DFT-HSE06 gives In3AsTe3 (Cm) a theoretical band gap Eg of 0.5 eV.